{"compound": "brookite TiO2", "space_group": "Pbca", "system": "(010) surface, 4.6 Å film", "method": "Buckingham (force field)", "surface energy [J/m²]": 2.1, "observed": "TiO2 (brookite, Pbca): mean surface energy 1 J/m² (calorimetry)"}
{"compound": "(100) PtCu6 surface", "space_group": "C2/m, No. 12", "system": "t_film = 12.9 Å", "method": "PBEsol", "remark": "doubtful: it includes the strain energy of another functional's geometry", "surface energy [J/m²]": 1.7}
{"compound": "MgAgN", "space_group": "Pnma", "system": "(010) surface, 3.6 Å film", "method": "PBEsol", "surface energy [J/m²]": 0.9}
{"compound": "(11-20) WZ AlAs surface", "system": "t_film = 10.0 Å", "method": "PBEsol", "surface energy [J/m²]": 0.7}
{"compound": "(11-20) PdAu surface", "space_group": "P-6m2, No. 187", "system": "t_film = 4.2 Å", "method": "PET-OMat-S (machine-learned potential)", "surface energy [J/m²]": 1.2}
{"compound": "(111) Cu3Au-type Cu3Pt surface", "system": "t_film = 8.5 Å", "method": "PBE", "remark": "doubtful: it includes the strain energy of another functional's geometry", "surface energy [J/m²]": 1.3}
{"compound": "(001) Ni2Cu3 surface", "space_group": "C2/m, No. 12", "system": "t_film = 11.8 Å", "method": "EAM (force field)", "surface energy [J/m²]": 2.9}
{"compound": "(0001) h-MgO surface", "space_group": "P6_3/mmc, No. 194", "system": "t_film = 8.5 Å", "method": "MACE-MPA-0 (machine-learned potential)", "surface energy [J/m²]": 0.8, "observed": "MgO (phase not stated): surface energy 1.2 J/m² (single crystal, 77 K, approximate mean effective surface energy to initiate cleavage, pre-cracked and tested at -196 C, double-cantilever beam cleavage)"}
{"compound": "(10-10) Sn3SSe2 surface", "space_group": "P-3m1, No. 164", "system": "t_film = 7.2 Å", "method": "LDA", "remark": "doubtful: it includes the strain energy of another functional's geometry", "surface energy [J/m²]": 0.4}
{"compound": "(100) WMoSi4 surface", "space_group": "Cmmm, No. 65", "system": "t_film = 9.1 Å", "method": "PBE", "surface energy [J/m²]": 2.2}
{"compound": "phi-AgIn2", "space_group": "I4/mcm", "system": "(101) surface, 11.1 Å film", "method": "PET-MAD-S 1.6 (machine-learned potential)", "surface energy [J/m²]": 0.6}
{"compound": "(100) InGa2As3 surface", "space_group": "Imm2, No. 44", "system": "t_film = 4.1 Å", "method": "PET-MAD-S 1.6 (machine-learned potential)", "surface energy [J/m²]": 0.5}
{"compound": "TaP", "space_group": "P-6m2", "system": "(11-20) surface, 6.6 Å film", "method": "r2SCAN", "remark": "doubtful: it includes the strain energy of another functional's geometry", "surface energy [J/m²]": 2.7}
{"compound": "hcp Ru", "space_group": "P63/mmc", "system": "(11-20) surface, 6.8 Å film", "method": "SevenNet-l3i5 (machine-learned potential)", "surface energy [J/m²]": 3.3}
{"compound": "wurtzite AlP", "space_group": "P63mc", "system": "(11-20) surface, 5.8 Å film", "method": "LDA", "surface energy [J/m²]": 1.1}
{"compound": "(001) NaSbO2 surface", "space_group": "C2/c, No. 15", "system": "t_film = 4.4 Å", "method": "r2SCAN", "surface energy [J/m²]": 0.4}
{"compound": "(100) WMo surface", "space_group": "Cmmm, No. 65", "system": "t_film = 9.5 Å", "method": "rVV10", "remark": "doubtful: it includes the strain energy of another functional's geometry", "surface energy [J/m²]": 3.9}
{"compound": "(100) TiNbP2 surface", "space_group": "Imm2, No. 44", "system": "t_film = 8.3 Å", "method": "PBE", "surface energy [J/m²]": 2.4}
{"compound": "(11-20) TaSiC2 surface", "space_group": "R3m, No. 160", "system": "t_film = 8.0 Å", "method": "SevenNet-l3i5 (machine-learned potential)", "surface energy [J/m²]": 1.8}
{"compound": "CdHg2SeTe2", "space_group": "P3m1", "system": "(11-20) surface, 9.2 Å film", "method": "LDA", "remark": "doubtful: it includes the strain energy of another functional's geometry", "surface energy [J/m²]": 0.3}
{"compound": "(11-20) MgZnSe2 surface", "space_group": "R3m, No. 160", "system": "t_film = 6.1 Å", "method": "PET-OMat-S (machine-learned potential)", "surface energy [J/m²]": 0.4}
{"compound": "(11-20) RuNiAl6 surface", "space_group": "P-6m2, No. 187", "system": "t_film = 6.3 Å", "method": "LDA", "surface energy [J/m²]": 1.4}
{"compound": "(100) AlCu surface", "space_group": "C2/m, No. 12", "system": "t_film = 11.3 Å", "method": "r2SCAN", "surface energy [J/m²]": 1.4}
{"compound": "(11-20) Bi-I surface", "system": "t_film = 4.6 Å", "method": "PBEsol", "surface energy [J/m²]": 0.3, "observed": "Bi (phase not stated): mean surface energy 0.55 J/m² (523 K, approximate value)"}